First-principles data

compound  case  theory  remark  result
acid hydrolysis of the Si–O bond in SiF3-OZr(OH)3 (zirconium silicate cluster model) with H3O⁺ in aqueous solution  associative attack at 1 molar etchant, with 3 more water molecules included explicitly  ωB97M-V/C-PCM//B3LYP-D4  this method missed its lab check; the metal has fewer neighbors than in many solids, so may react far more easily than its film; the metal may hold too few waters; forms with a further bridge, which can be much lower, were left out  Gibbs energy barrier at 25 °C (largest rise from the reactants or any minimum reached first) 67.7 kJ/mol; log10 of the Eyring rate per bond in s⁻¹ (25 °C, 1 mol/L of etchant) 0.9
HF-mediated Si–N bond cleavage in the Si(NH2)3-NH2 cluster model of SiN_x in water  4 additional explicit H₂O, etchant at 1 mol L⁻¹, alternative pathway (associative) rather than the lowest found  PBE0-D3(BJ)/SMD//B3LYP-D4  this method missed its lab check; ωB97M-V's Si-N barriers are far below those from measured etch rates  Gibbs energy barrier at 25 °C (largest rise from the reactants or any minimum reached first) 32.9 kJ/mol
aqueous reaction Si(NH2)3-NH2 + HF2⁻ (Si–N scission, SiN_x cluster model)  no extra explicit waters, [etchant] = 1 mol/L, by an associative mechanism  DLPNO-CCSD(T)/CBS//B3LYP-D4 plus ωB97M-V/SMD solvation  this method missed its lab check; with so few waters the barrier may be far off; ωB97M-V's Si-N barriers are far below those from measured etch rates  Gibbs energy barrier at 25 °C (largest rise from the reactants or any minimum reached first) 72.9 kJ/mol; log10 of the Eyring rate per bond in s⁻¹ (25 °C, 1 mol/L of etchant) 0.0
silicon nitride wet-etch step in which two HF molecules cleave the Si-N bond of the model cluster Si(NHSiH3)2(NH2)-NHSiH3 in water  reactants plus 3 explicit H2O, preformed etchant complex conc. 1 M, associative mechanism  LC-ωPBE-D3(BJ)/SMD//B3LYP-D4  this method missed its lab check; ωB97M-V's Si-N barriers are far below those from measured etch rates  Gibbs energy barrier at 25 °C (largest rise from the reactants or any minimum reached first) 39.5 kJ/mol; log10 of the Eyring rate per bond in s⁻¹ (25 °C, 1 mol/L of preassociated etchant) 5.9
Zr–O bond cleavage in Zr(OH)3-OZr(OH)3 (a cluster model of ZrO2) by F⁻ in aqueous solution  2 additional explicit waters, etchant concentration 1 mol/L, via initial coordination of the entering group to the metal  ωB97M-V/SMD//B3LYP-D4  this method missed its lab check; the metal has fewer neighbors than in many solids, so may react far more easily than its film; the metal may hold too few waters; ωB97M-V's barriers on metals are below measured ones; forms with a further bridge, which can be much lower, were left out  Gibbs energy barrier at 25 °C (largest rise from the reactants or any minimum reached first) 53.6 kJ/mol; log10 of the Eyring rate per bond in s⁻¹ (25 °C, 1 mol/L of etchant) 3.4
Si–O bond cleavage in Si(OH)3-OH via acid hydrolysis with H3O⁺ in water  no extra explicit waters, [etchant] = 1 mol/L, by an associative mechanism  r2SCAN-D4/SMD//B3LYP-D4  this method missed its lab check; with so few waters the barrier may be far off  Gibbs energy barrier at 25 °C (largest rise from the reactants or any minimum reached first) 51.8 kJ/mol; log10 of the Eyring rate per bond in s⁻¹ (25 °C, 1 mol/L of etchant) 3.7
aqueous-phase water attack that cleaves the Si-O bond of a low-k carbon-doped oxide model (the Si(CH3)(OH)2-OSiH3 cluster)  +4 explicit H2O, pure H2O, associative  r2SCAN-D4/SMD//B3LYP-D4  this method missed its lab check  Gibbs energy barrier at 25 °C (largest rise from the reactants or any minimum reached first) 87.6 kJ/mol; log10 of the Eyring rate per bond in s⁻¹ (25 °C, in pure water) -2.6
the aqueous cleavage of the Si-N bond of SiF2-NH in the ring SiF2NH(SiH2NH) (a cluster model of silicon nitride) by water  3 further explicit waters, in pure water, associative path  LC-ωPBE-D3(BJ)/SMD//B3LYP-D4  this method missed its lab check; ωB97M-V's Si-N barriers are far below those from measured etch rates  Gibbs energy barrier at 25 °C (largest rise from the reactants or any minimum reached first) 29.1 kJ/mol; log10 of the Eyring rate per bond in s⁻¹ (25 °C, in pure water) 7.7